{"formula": "Rh(CH2CHCH2)(CO)2 adsorbed on Si-terminated MnP-type RhSi(011) (axes b < a < c)", "xc": "rev-vdW-DF2", "intra-adsorbate C–O bond length [Å]": 1.18}
{"formula": "the reaction CH3C(O)O* + O* → CH2C(O)O* + OH* on Mo(110)", "xc": "harmonic transition-state theory on r2SCAN+rVV10//rev-vdW-DF2", "remark": "the same calculation in rev-vdW-DF2 missed its lab check on barriers", "log10(kf/s⁻¹) at 200 °C, per site at unit coverages": -1.3, "log10(kf/s⁻¹) at 300 °C, per site at unit coverages": 1.1, "log10(kf/s⁻¹) at 400 °C, per site at unit coverages": 2.8, "log10 of the backward rate constant in site⁻¹ s⁻¹ at 300 °C and unit coverages": 8.6}
{"formula": "gas-phase dissociation Al(vinyl)Cl2 → Al(vinyl)Cl + Cl", "xc": "r2SCAN-D4//ωB97X-D3(BJ)", "remark": "not checked against measurements", "BDE at 0 K [eV]": 5.04}
{"formula": "beta-Si3N4", "sg": "P6_3/m, No. 176", "case": "P(Si) defect, charge +1, no free-carrier scattering, 1e20 defects/cm³", "xc": "HSE06 (partly with r2SCAN force constants) + T-matrix and Boltzmann transport", "remark": "the same calculation in r2SCAN missed its lab check on dopants that give free carriers; this method makes the pure crystal's conductivity far too high", "mean phonon-defect scattering rate at 2 THz (mass perturbation only) [ns⁻¹]": 0.0014, "mean phonon-defect scattering rate at 3 THz (mass perturbation only) [ns⁻¹]": 0.0095, "mean phonon-defect scattering rate at 4 THz (mass perturbation only) [ns⁻¹]": 0.024, "mean phonon-defect scattering rate at 6 THz (mass perturbation only) [ns⁻¹]": 0.18, "mean phonon-defect scattering rate at 8 THz (mass perturbation only) [ns⁻¹]": 0.63, "mean phonon-defect scattering rate at 12 THz (mass perturbation only) [ns⁻¹]": 0.77}
{"formula": "an extra Cl atom in amorphous Ta4N5", "case": "mean over cells", "xc": "DFT-r2SCAN", "remark": "not checked against measurements; a most stable site has a host atom moved to another place, and a lower one may have been missed; the glass itself settled at a site, which makes this unsure; an unconverged hop may be higher; leaves out a cell with no converged saddle; a learned potential made the glass", "zero-point correction to the activation energy of diffusion [eV]": -0.01}
{"formula": "O-deficient site (V_O) with 2 F added, close to the a-HfO2/a-InGaZn4O7 interface", "case": "0.2 Å into the amorphous HfO2 from interface 1", "xc": "HISS", "remark": "one site in one model; shallow levels aren't counted", "charge state stable throughout the band gap of amorphous InGaZn4O7 [e]": 0.00}
{"formula": "diamond cubic Si", "sg": "Fd-3m, No. 227", "case": "V(Si)-F(i), net spin 0 μB at charge +1 and 1 μB at charge 0", "xc": "DD-r2SCAN", "charge-state transition level (+1/0) referenced to the VBM [eV]": 0.33, "charge-state transition level (+1/0) under the CBM [eV]": 0.82}
{"formula": "3C-SiC", "sg": "F-43m, No. 216", "case": "Sr(C) defect, charge +4, no free-carrier scattering, 1e20 defects/cm³", "xc": "r2SCAN + T-matrix and Boltzmann transport", "remark": "this method missed its lab check on dopants that give free carriers; the defect's scattering is probably a little low; rough, as an atom is too loosely held to be harmonic", "κ_lat at 300 K with the defect modeled as a pure force-constant perturbation [W m-1 K-1]": 190}
{"formula": "substitutional Mn on Si sites at the (011) twin boundary in C54 TiSi2", "case": "0.88 solute atoms per nm², with a the shortest axis and c the longest", "xc": "PBEsol + Landauer transport", "remark": "the same calculation in r2SCAN missed its lab check on pure metals' clean boundaries; what a magnetic solute adds depends strongly on the functional; the functionals differ on the solute's moment; may not be converged", "spin-up RA product [fΩ m²]": 2.29, "spin-down channel area-specific resistance [fΩ m²]": 1.97}
{"formula": "amorphous InGaZnO4 (a-InGaZnO4)", "case": "O atom (bonded to 2 In and 2 Zn; 3.66 Å from the defect) at interstitial H (charge +1; as a hydroxyl; nearest metals Zn at 2.4 Å, Zn at 2.5 Å, Zn at 2.6 Å, In at 2.7 Å and Zn at 2.9 Å)", "xc": "HSE06 on r2SCAN geometries", "remark": "such values missed their lab check; a learned potential made the glass; includes a lasting rearrangement of the glass; the sign means little, as η is near 1", "¹⁷O quadrupole coupling C_Q (eQV_zz/h) [MHz]": -3.38}
{"formula": "gas-phase reaction Al(CH3O)Cl2 → Al(HCHO)Cl2 + H", "xc": "a collision-limit estimate on r2SCAN-D4//PBE0-D3(BJ) with Lindemann falloff", "remark": "not checked against measurements", "log10 of the upper-bound rate coefficient in s⁻¹ (300 °C, 100 Pa N2 buffer gas)": -17.0}
{"formula": "Si-terminated hexagonal MoSi2(10-11) with adsorbed CH3NH", "xc": "rev-vdW-DF2", "nearest-neighbour N_ads–Si_surf distance [Å]": 1.84, "nearest-neighbour N_ads–Mo_surf distance [Å]": 2.31, "intra-adsorbate C–H bond length [Å]": 1.10, "intra-adsorbate C–N bond length [Å]": 1.48, "intra-adsorbate N–H bond length [Å]": 1.03}
{"formula": "the reaction CH3CH(CH3)NCCH* → CH3C(CH3)NCCH* + H* on Co/Si-terminated CoSi(100)", "xc": "harmonic transition-state theory on r2SCAN+rVV10//rev-vdW-DF2", "remark": "the same calculation in rev-vdW-DF2 missed its lab check on barriers; the slab's lower magnetic state isn't used", "base-10 logarithm of the forward reaction rate constant in s⁻¹ at 200 °C": 2.1, "base-10 logarithm of the forward reaction rate constant in s⁻¹ at 300 °C": 3.9, "base-10 logarithm of the forward reaction rate constant in s⁻¹ at 400 °C": 5.3, "log10 of the backward rate constant in site⁻¹ s⁻¹ at 300 °C and unit coverages": 9.2}
{"formula": "adsorbate-free monoclinic WO3(001)", "case": "reaction MoO2Cl2 → MoO2Cl* + Cl* (dissociative adsorption), 1.08 nm² cell", "xc": "ωB97M-V//r2SCAN+rVV10", "remark": "not checked against measurements", "adsorption energy prior to reaction, negative for binding [eV]": -1.13, "product energy referenced to the separated reactants [eV]": -0.74}
{"formula": "amorphous 4:2:3 indium-gallium-zinc oxide", "case": "Zn atom (neighbours O at 1.99, 2.00, 2.04 and 2.06 Å; nearest metal Zn at 3.05 Å; 3.54 Å from the defect) at interstitial H (charge +1; as a hydroxyl; nearest metals Zn at 2.5 Å, In at 2.6 Å, Ga at 2.6 Å, In at 3.3 Å and Ga at 3.4 Å)", "xc": "DFT-r2SCAN", "remark": "such values missed their lab check; a learned potential made the glass; includes a lasting rearrangement of the glass", "electric quadrupole interaction constant C_Q(⁶⁷Zn) [MHz]": 35.7, "η (EFG)": 0.22}
{"formula": "cyclo[C(C(CH)(CH3))CCHC(CH3)(O)CHCH] adsorbed on Ru(10-11)", "xc": "rev-vdW-DF2", "nearest-neighbour C_ads–Ru_surf distance [Å]": 2.05, "nearest-neighbour O_ads–Ru_surf distance [Å]": 2.07, "maximum C-C bond length within the adsorbate [Å]": 1.53, "intra-adsorbate C–O bond length [Å]": 1.48}
{"formula": "Ir(EtCp)(COD)/O2/CH3OH thermal ALD process for Ir on Ir(111)", "case": "doses: 10 Pa for 2 s then 100 Pa for 10 s then 100 Pa for 10 s, with 5 s purges, cod: 1,5-cyclooctadiene", "xc": "a mean-field microkinetic model on optB88-vdW//rev-vdW-DF2 (worse than guessing on published processes)", "remark": "this model missed its lab check; the model has no sink for the precursor's carbon, so any that stays limits growth; etching; that may be false, as this functional puts deposition too far uphill; the outcome rests on a by-product's vapour pressure, which is very unsure; etching may be this functional's error", "net Ir growth per cycle at 400 °C [atoms/nm²]": -2.1}
{"formula": "FSG (SiOF) with 7 at.% F (modeled as Si36F8O68)", "case": "reaction Si-O + NH3 → Si-NH2 + H-O of one molecule with one Si-O bond, lowest found in a search over such bonds", "xc": "r2SCAN+rVV10", "remark": "barely checked against measurements; the glass is a bond-switching model; probably about 0.2 eV too low, to judge by coupled cluster on molecules", "transition state energy ETS (referenced to the free gas and pristine glass) [eV]": 0.39}
{"formula": "gaseous GaF2", "xc": "ωB97X-D3(BJ)", "magnitude of the dipole moment [D]": 2.49}
{"formula": "SiH2F2 on Si-terminated Mo3Si(110)", "xc": "detailed balance with unit sticking on RPBE//rev-vdW-DF2", "remark": "the same calculation in rev-vdW-DF2 missed its lab check on binding energies", "log10 of the desorption rate constant in s⁻¹ at 200 °C": 8.4, "log10 of the desorption rate constant in s⁻¹ at 300 °C": 9.9, "log10 of the desorption rate constant in s⁻¹ at 400 °C": 10.9}
{"formula": "CsCl-type NiAl(110) / Cl (6.9 atoms/nm²) / CsCl-type NiAl(110) stack", "case": "listed from the bottom up, close-packed rows parallel", "xc": "r2SCAN + Landauer transport", "remark": "this method missed its lab check on sharp joins of pure metals; an idealized interface", "resistance–area product (RA) [fΩ m²]": 26.1, "1 − T̄ (T̄ = mean electron transmission probability) [%]": 96.4, "Landauer conductance per unit cross-sectional area [×10¹⁵ S/m²]": 0.03700}
{"formula": "amorphous SiO2 with 4.1 OH per nm²", "case": "band of the rock of CH3 bonded to Si (the highest in wavenumber of 3 such; 2 modes per cell) at the reacting site before the step O-H* + O-SiMe2(NMe2)* → (O)2SiMe2* + HNMe2 (earlier: SiMe2(NMe2)2 binds at O-H and loses NMe2 as HNMe2), 1.5 nm² cell", "xc": "DFT-PBEsol", "remark": "not checked against measurements; one small patch, and a learned potential made the glass; rough, from few k-points", "infrared band strength per cell, summed over the two in-plane axes [km/mol]": 290}
{"formula": "amorphous 2:1:3 indium-gallium-zinc oxide", "case": "O atom (bonded to 1 In, 1 Ga and 2 Zn; 2.58 Å from the defect) at interstitial H (charge -1; as H on metal; nearest metals Zn at 1.6 Å, Zn at 1.9 Å, Zn at 2.8 Å, Zn at 3.0 Å and In at 3.1 Å)", "xc": "DFT-r2SCAN", "remark": "such values missed their lab check; a learned potential made the glass; the structure isn't a minimum in HSE06; usually not the lowest form at this charge", "¹⁷O quadrupole coupling C_Q (eQV_zz/h) [MHz]": 2.47, "η (EFG)": 0.67}
{"formula": "V_O near the a-HfO2/a-SiO2 interface", "case": "0.3 Å into the amorphous HfO2 from interface 1, at a site bonded to 1 Hf + 1 Si", "xc": "TASK", "remark": "one site in one model; shallow levels aren't counted; a lower structure may be missing", "equilibrium trap charge state with EF at Ev of a-HfO2 [e]": 2, "equilibrium defect charge in the n-type limit, EF = EC of amorphous HfO2 [e]": 0.00}